DFT results

At the DFT (r2SCAN) level, ScMn4B4 in P42/n shows a ΔEf of -0.35 eV atom⁻¹.
At the DFT (r2SCAN) level, TaW5Mo2 in Pbam shows an Im ε_inter at ħω = 3 eV of 22 and an Im ε_inter at ħω = 5 eV of 23.
According to r²SCAN+rVV10, Bi2ZnTiO6 in P4mm has a main component Vzz of the EFG tensor at Zn of -1.62 ×10²¹ V/m², a Zn quadrupolar asymmetry parameter ηQ of 0.00, a Zn quadrupolar coupling magnitude of 4.77 MHz, a highest-frequency Zn NQR line of 1.43 MHz, a main component Vzz of the EFG tensor at Ti of -1.10 ×10²¹ V/m² and a Ti quadrupolar asymmetry parameter ηQ of 0.00.
At the r²SCAN shifted to the HSE06 gap level, Hg2Mo5O16 in P2/c shows a b-axis refractive index at 589 nm of 2.25, a refractive index (589 nm, 49° from c) of 2.36 and a RI at 589 nm (vibration direction 29° from a) of 2.51.
At the DFT (r2SCAN) level, Ag6GeF12 in R-3 shows a F 2p PDOS per atom integrated over occupied states of 5.7 and a F 2p-band center vs. EF (occupied states) of -4.46 eV.
At the DFT (r2SCAN) level, CaCu2Al3 in P6/mmm shows a main component Vzz of the EFG tensor at Ca of 1.41 ×10²¹ V/m², a Ca quadrupolar asymmetry parameter ηQ of 0.00, a Ca quadrupolar coupling magnitude of 1.39 MHz, a highest-frequency Ca NQR line of 0.299 MHz, a main component Vzz of the EFG tensor at Cu of -0.90 ×10²¹ V/m² and a Cu quadrupolar asymmetry parameter ηQ of 0.00.
According to DFT (r2SCAN), MgInGa6 in Pmm2 has a ΔEf of 0.04 eV atom⁻¹.
According to r²SCAN+rVV10, Cs2RbMg2Br7 in I4/mmm has a mean atomic volume of 33.1 Å^3/atom.
At the DFT (r2SCAN) level, HfFeIrSn in F-43m shows an Im ε_inter at ħω = 3 eV of 19 and an Im ε_inter at ħω = 5 eV of 12.
At the DFT (r2SCAN) level, MnRu5Ir6 in Cmmm shows an abs(m_spin) on Mn (SOC) of 3.55 μB.
According to r²SCAN+rVV10, Cs2AuHCl6 in I4/mmm has an average QTAIM charge of Cs of 0.88 e, an average QTAIM charge of Au of 0.83 e, an average QTAIM charge of H of 0.41 e and an average QTAIM charge of Cl of -0.50 e.
At the r²SCAN+rVV10 level, RbF·2H2O in Pmc21 shows a hole DOS effective mass of 6.5 mₑ, a valence-band effective DOS at room temperature of 4.2e+20 cm⁻³ and a splitting of the top two valence bands of 0.09 eV.
At the DFT (r2SCAN) level, BiVO4 (bismuth vanadium tetraoxide) in C2/c shows a V–O nearest-neighbor distance of 1.65 angstrom and a Bi–O nearest-neighbor distance of 2.21 angstrom.
At the hybrid DFT (HSE06) level, Rb2NaRhF6 in Fm-3m shows a calculated bandgap energy of 4.49 eV.
According to DFT (r2SCAN), the 121Sb Mössbauer spectrum of Ti4Ru7Sb6 in Im-3m has a Sb IS vs. InSb of 2.63 mm/s, a signed quadrupole coupling constant (QCC) of Sb of 0.09 mm/s, a main component Vzz of the EFG tensor at Sb of -0.20 ×10²¹ V/m² and a Sb quadrupolar asymmetry parameter ηQ of 0.00.
At the DFT (r2SCAN) level, Sc6ReO12 in R-3 shows a C15 of 18.1 GPa.
According to DFT (r2SCAN), HfMnGa in P63/mmc has an absorption cross section per unit volume of a small sphere in water from 400 to 700 nm of 14 μm²/μm³ and an absorption cross section per unit volume of a small sphere in water from 700 to 1350 nm of 3.9 μm²/μm³.
At the DFT (r2SCAN) level, CaCu2S2 in P-3m1 shows an effective mass of electrons of 0.24 mₑ.
At the DFT (r2SCAN) level, Cu8Sn in I4/mmm shows a spectral extent of optical hyperbolicity of 0.00 eV and an absorptive part ε2 of the interband dielectric function averaged from 800 to 2500 nm of 30.
According to r²SCAN + spin-orbit coupling, monoclinic potassium chlorate(V) in P21/m has a valence-band spin-splitting energy of 0.00 meV, a valence-band linear Rashba/Dresselhaus spin-splitting coefficient of 0.00 eV Å, a spin splitting of the conduction band of 0.00 meV and a spin-splitting coefficient α for conduction electrons of 0.00 eV Å.
According to DFT (r2SCAN), Ag3(SO4)F in P-43m has an electron effective mass for density of states calculations of 0.43 mₑ, a conduction-band effective DOS at room temperature of 7.2e+18 cm⁻³, a hole mass of 1.6 mₑ, a hole DOS effective mass of 3.1 mₑ, a valence-band effective DOS at room temperature of 1.4e+20 cm⁻³ and a splitting of the top two valence bands of 0.12 eV.
According to DFT (r2SCAN), NdPtGa in Pnma has a C11 of 136 GPa, a C12 of 79.2 GPa, a C13 of 83.7 GPa, a C22 of 173 GPa, a C23 of 108 GPa and a C33 of 153 GPa.
At the DFT (r2SCAN) level, BaRh3Si2 in Imma shows a real part of the dielectric function at 633 nm of 3.5 and an imaginary permittivity ε″ at 633 nm of 17.
At the DFT (r2SCAN) level, Cs3LaSb2O6 in P-3m1 shows an effective mass of holes in the a–b plane of 2.0 mₑ and a hole effective mass along the c axis of 1.5 mₑ.